Simulation summary

SevenNet-l3i5 (machine-learned potential) gives Ag3TlZrS4 in P-43m (-1% biaxial strain in the (001) plane) an energy relative to the unstrained structure of 0.734 meV per atom and an average of the two in-plane principal stresses (tension taken as positive) of -0.412 GPa.
DFT (r2SCAN) predicts that Zn3Cd4MgS8 in P3m1, no. 156 (ε_[0001] = +0.8%, uniaxial) has a lattice constant a of 3.987 Å, a lattice parameter c of 26.61 Å, a mass density of 4.202 g/cm^3, a ⟨dNN⟩ of 2.422 Å, a minimum first-shell coordination distance d_min of Mg of 2.438 Å and a distance from Mg to its farthest first-shell neighbor of 2.451 Å.